DFT results

non-crystalline SiCN hydrogenated to 39 at.% H (cell formula Si36N22C28H54), reaction Si-N + HF → Si-F + H-N of one molecule with one Si-N bond, single site chosen for a low-energy product: bond length 1.79 Å, Si under attack bound to 4 N, departing N bound to 3 Si with angles of 112° and 127° to that bond by PBE0-D3(BJ) on r²SCAN+rVV10 geometries (remark: the glass is a bond-switching model; the molecule splits at another bond first) → calculated gap of the cell at Γ (in the product) 5.49 eV
Si40C44H60 model of a-SiC:H at 42 at% H, reaction Si-CH3 + H2O → Si-OH + CH4 of one molecule with one Si-CH3 bond, for cleavage of one typical 1.88 Å bond between the attacked Si center with 1 H and 3 C ligands and a leaving C connected to 3 H and 1 Si at 109, 111 and 115 degrees to that bond by PBE0-D3(BJ) on r²SCAN+rVV10 geometries (remark: the glass is a bond-switching model) → calculated gap of the cell at Γ (before the molecule comes) 4.47 eV, calculated gap of the cell at Γ (with the molecule beside it, before it reacts) 4.45 eV, calculated gap of the cell at Γ (at the transition state) 4.40 eV, calculated gap of the cell at Γ (in the product) 4.44 eV
borophosphosilicate glass with three B and two P to 14 Si (modelled as Si28B6P4O75), reaction B-O + H2 → B-H + H-O of one molecule with one B-O bond, at one 1.37 Å bond picked as typical, with the attacked B bonded to 3 O, and the leaving O to 1 B and 1 Si at an angle of 138° to the bond by PBE0-D3(BJ) on r²SCAN+rVV10 geometries (remark: the glass is a bond-switching model) → calculated gap of the cell at Γ (before the molecule comes) 7.73 eV, calculated gap of the cell at Γ (with the molecule beside it, before it reacts) 7.83 eV, calculated gap of the cell at Γ (at the transition state) 7.75 eV, calculated gap of the cell at Γ (in the product) 7.81 eV
organosilicate glass (SiCOH) with one methyl group to three Si (modelled as Si30C10O55H30), reaction Si-CH3 + H2O → Si-OH + CH4 of one molecule with one Si-CH3 bond, at one 1.83 Å bond picked as typical, with the attacked Si bonded to O at 1.61, O at 1.62, O at 1.64 and C at 1.83 Å, and the leaving C to 3 H and 1 Si at angles of 110°, 111° and 112° to the bond by PBE0-D3(BJ) on r²SCAN+rVV10 geometries (remark: the glass is a bond-switching model) → calculated gap of the cell at Γ (before the molecule comes) 8.00 eV, calculated gap of the cell at Γ (with the molecule beside it, before it reacts) 7.69 eV, calculated gap of the cell at Γ (at the transition state) 7.54 eV, calculated gap of the cell at Γ (in the product) 7.98 eV
HfAl2O5 (amorphous), reaction Hf-O + H2O → Hf-OH + H-O of one molecule with one Hf-O bond, one representative scissile bond (2 Å), attacked Hf centre bound to 7 O, leaving-group O bound to 1 Al and 2 Hf at 103° and 121° to the scissile bond by r²SCAN+rVV10 (remark: a learned potential made the glass) → calculated gap of the cell at Γ (before the molecule comes) 4.63 eV, calculated gap of the cell at Γ (with the molecule beside it, before it reacts) 4.46 eV
amorphous SiO2, reaction Si-O + CH3OH → Si-OCH3 + H-O of one molecule with one Si-O bond, at one 1.62 Å bond picked for a low product, with the attacked Si bonded to 4 O, and the leaving O to 2 Si at an angle of 143° to the bond by PBE0-D3(BJ) on r²SCAN+rVV10 geometries (remark: a learned potential made the glass) → calculated gap of the cell at Γ (before the molecule comes) 8.24 eV, calculated gap of the cell at Γ (with the molecule beside it, before it reacts) 6.98 eV, calculated gap of the cell at Γ (at the transition state) 7.91 eV, calculated gap of the cell at Γ (in the product) 7.85 eV
non-crystalline silicon oxycarbide containing 9 atom % C but no H (simulation cell Si42C10O64), reaction Si-O + H2 → Si-H + H-O of one molecule with one Si-O bond, for one representative 1.61 Å Si–O bond, attacked Si coordinated by 4 O, leaving O by 2 Si, Si–O–Si angle 121° by PBE0-D3(BJ) on r²SCAN+rVV10 geometries (remark: the glass is a bond-switching model; the attacked bond doesn't fully break) → calculated gap of the cell at Γ (at the transition state) 7.19 eV, calculated gap of the cell at Γ (in the product) 7.04 eV
Hf2Si2O5N2 (amorphous), reaction Si-O + HF → Si-F + H-O of one molecule with one Si-O bond, at one 1.64 Å bond picked for a low transition state and for a low product, with the attacked Si bonded to 3 O and 1 N, and the leaving O to 1 Si and 2 Hf at angles of 90° and 138° to the bond by PBE0-D3(BJ) on r²SCAN+rVV10 geometries (remark: a learned potential made the glass; the attacked bond doesn't fully break) → calculated gap of the cell at Γ (at the transition state) 4.99 eV, calculated gap of the cell at Γ (in the product) 5.01 eV
amorphous Si44N62H26 (a model of SiN:H at 20 at.% H concentration), reaction Si-N + HF → Si-F + H-N of one molecule with one Si-N bond, one representative bond, d(Si–N) = 1.8 Å, forming ∠Si–N–Si = 113° and 140°, attacked Si bound to 4 N, leaving N to 3 Si by PBE0-D3(BJ) on r²SCAN+rVV10 geometries (remark: the glass is a bond-switching model) → calculated gap of the cell at Γ (before the molecule comes) 6.19 eV, calculated gap of the cell at Γ (with the molecule beside it, before it reacts) 6.18 eV
SiOₓ (amorphous, x = 1.5, cell formula Si44O66), reaction Si-Si + H2O → Si-OH + H-Si of one molecule with one Si-Si bond, selected typical bond: 2.31 Å, target Si coordination: 1 O and 3 Si, leaving Si coordination: 3 O and 1 Si, angles to the bond at the leaving atom: 105°, 111°, 116° by PBE0-D3(BJ) on r²SCAN+rVV10 geometries (remark: the glass is a bond-switching model) → calculated gap of the cell at Γ (before the molecule comes) 4.58 eV, calculated gap of the cell at Γ (with the molecule beside it, before it reacts) 4.61 eV, calculated gap of the cell at Γ (at the transition state) 4.29 eV, calculated gap of the cell at Γ (in the product) 4.48 eV
CaMgSi2O6 (amorphous), reaction Ca-O + H2O → Ca-OH + H-O of one molecule with one Ca-O bond, at one 2.36 Å bond picked as typical, with the attacked Ca bonded to 6 O, and the leaving O to 1 Si, 1 Mg and 1 Ca at angles of 104° and 129° to the bond by PBE0-D3(BJ) on r²SCAN+rVV10 geometries (remark: a learned potential made the glass) → calculated gap of the cell at Γ (before the molecule comes) 6.39 eV, calculated gap of the cell at Γ (with the molecule beside it, before it reacts) 6.49 eV
HfSiO4 (amorphous), reaction Hf-O + HCl → Hf-Cl + H-O of one molecule with one Hf-O bond, local geometry of one 1.99 Å bond selected for an energetically low transition state: target Hf linked to 5 O, outgoing O to 1 Si and 1 Hf at 109° relative to the reacting bond by PBE0-D3(BJ) on r²SCAN+rVV10 geometries (remark: a learned potential made the glass; the attacked bond doesn't fully break) → calculated gap of the cell at Γ (at the transition state) 6.54 eV, calculated gap of the cell at Γ (in the product) 6.23 eV
Ta2O5 (amorphous), reaction Ta-O + HF → Ta-F + H-O of one molecule with one Ta-O bond, for one representative 1.84 Å Ta–O bond, attacked Ta coordinated by 6 O, leaving O by 2 Ta, Ta–O–Ta angle 145° by r²SCAN+rVV10 (remark: a learned potential made the glass; the attacked bond doesn't fully break; a higher saddle may lie on the way) → calculated gap of the cell at Γ (at the transition state) 3.67 eV
amorphous SiO2 containing one OH for every six silicon atoms (simulated as Si36O75H6), reaction Si-O + NH3 → Si-NH2 + H-O of one molecule with one Si-O bond, for one representative 1.61 Å Si–O bond, attacked Si coordinated by 4 O, leaving O by 2 Si, Si–O–Si angle 134° by PBE0-D3(BJ) on r²SCAN+rVV10 geometries (remark: the glass is a bond-switching model) → calculated gap of the cell at Γ (before the molecule comes) 8.18 eV, calculated gap of the cell at Γ (with the molecule beside it, before it reacts) 6.20 eV, calculated gap of the cell at Γ (at the transition state) 6.48 eV, calculated gap of the cell at Γ (in the product) 6.40 eV
LaAlO3 (amorphous), reaction La-O + HF → La-F + H-O of one molecule with one La-O bond, single typical site, bond length 2.5 Å, first shell of target La: 6 O, of leaving O: 1 Al and 3 La, angles to the bond at O: 94°, 98°, 141° by PBE0-D3(BJ) on r²SCAN+rVV10 geometries (remark: a learned potential made the glass; the molecule falls apart with no barrier) → calculated gap of the cell at Γ (in the product) 5.99 eV
Si2N2O (amorphous), reaction Si-N + H2O → Si-OH + H-N of one molecule with one Si-N bond, for cleavage of one 1.88 Å bond selected for a low transition-state energy, where the attacked Si has 4 N neighbors and the departing N has 3 Si neighbors, with angles of 89° and 156° to the bond at that N by r²SCAN+rVV10 (remark: a learned potential made the glass) → calculated gap of the cell at Γ (before the molecule comes) 3.60 eV, calculated gap of the cell at Γ (with the molecule beside it, before it reacts) 3.85 eV, calculated gap of the cell at Γ (at the transition state) 3.85 eV, calculated gap of the cell at Γ (in the product) 3.88 eV
Y2Si2O7 (amorphous), reaction Y-O + HF → Y-F + H-O of one molecule with one Y-O bond, one representative scissile bond (2.22 Å), attacked Y centre bound to 7 O, leaving-group O bound to 1 Si and 2 Y at 100° and 131° to the scissile bond by PBE0-D3(BJ) on r²SCAN+rVV10 geometries (remark: a learned potential made the glass) → calculated gap of the cell at Γ (before the molecule comes) 6.71 eV
amorphous Al2O3, reaction Al-O + HBr → Al-Br + H-O of one molecule with one Al-O bond, at one 1.77 Å bond picked for a low transition state, with the attacked Al bonded to 4 O, and the leaving O to 3 Al at angles of 91° and 138° to the bond by r²SCAN+rVV10 (remark: a learned potential made the glass; the molecule falls apart with no barrier; the attacked bond doesn't fully break) → calculated gap of the cell at Γ (in the product) 4.36 eV
Zr2Al2O7 (amorphous), reaction Zr-O + H2O → Zr-OH + H-O of one molecule with one Zr-O bond, for cleavage of one 2.23 Å bond selected for a low transition-state energy, where the attacked Zr has 7 O neighbors and the departing O has 3 Zr neighbors, with angles of 87° and 146° to the bond at that O by PBE0-D3(BJ) on r²SCAN+rVV10 geometries (remark: a learned potential made the glass; the molecule falls apart with no barrier) → calculated gap of the cell at Γ (in the product) 6.23 eV
HfO2 (amorphous), reaction Hf-O + HCl → Hf-Cl + H-O of one molecule with one Hf-O bond, for cleavage of one 2.21 Å bond selected for a low transition-state energy, where the attacked Hf has 7 O neighbors and the departing O has 3 Hf neighbors, with angles of 93° and 122° to the bond at that O by PBE0-D3(BJ) on r²SCAN+rVV10 geometries (remark: a learned potential made the glass) → calculated gap of the cell at Γ (before the molecule comes) 6.33 eV
porous organosilicate glass (SiCOH) with a CH3:Si ratio of 2:3 (Si27C18O45H54 model), reaction Si-CH3 + HCl → Si-Cl + CH4 of one molecule with one Si-CH3 bond, one bond chosen as representative, 1.84 Å long, coordination 3 O + 1 C at the attacked Si and 3 H + 1 Si at the leaving C, angles to the bond at that C 111°, 111°, 112° by PBE0-D3(BJ) on r²SCAN+rVV10 geometries (remark: the glass is a bond-switching model) → calculated gap of the cell at Γ (before the molecule comes) 7.70 eV, calculated gap of the cell at Γ (with the molecule beside it, before it reacts) 7.73 eV, calculated gap of the cell at Γ (at the transition state) 6.38 eV, calculated gap of the cell at Γ (in the product) 7.73 eV
a-C:H with 36 at.% H (modeled as C96H54), reaction C=C + H2O → C(OH)-CH of one molecule with one C=C bond, at one 1.34 Å bond picked as typical, with the attacked C bonded to 1 H and 2 C, and the double bond's other C to 1 H and 2 C at angles of 119° and 121° to the bond by PBE0-D3(BJ) on r²SCAN+rVV10 geometries (remark: the glass is a bond-switching model) → calculated gap of the cell at Γ (before the molecule comes) 4.30 eV, calculated gap of the cell at Γ (with the molecule beside it, before it reacts) 4.38 eV, calculated gap of the cell at Γ (at the transition state) 3.67 eV, calculated gap of the cell at Γ (in the product) 4.25 eV
ZrO2 (amorphous), reaction Zr-O + H2 → Zr-H + H-O of one molecule with one Zr-O bond, for cleavage of one 2.07 Å bond selected for a low transition-state energy, where the attacked Zr has 6 O neighbors and the departing O has 3 Zr neighbors, with angles of 126° and 129° to the bond at that O by PBE0-D3(BJ) on r²SCAN+rVV10 geometries (remark: a learned potential made the glass) → calculated gap of the cell at Γ (before the molecule comes) 6.01 eV, calculated gap of the cell at Γ (with the molecule beside it, before it reacts) 5.94 eV
Si32C16O48H32 model of organosilicate glass (SiCOH) in which one bridge in four is CH2, reaction Si-O + NH3 → Si-NH2 + H-O of one molecule with one Si-O bond, for one 1.62 Å Si–O bond chosen for its low-energy transition state, attacked Si coordinated by 4 O, leaving O by 2 Si, Si–O–Si angle 135° by PBE0-D3(BJ) on r²SCAN+rVV10 geometries (remark: the glass is a bond-switching model) → calculated gap of the cell at Γ (before the molecule comes) 7.01 eV, calculated gap of the cell at Γ (with the molecule beside it, before it reacts) 7.01 eV, calculated gap of the cell at Γ (at the transition state) 7.04 eV, calculated gap of the cell at Γ (in the product) 7.08 eV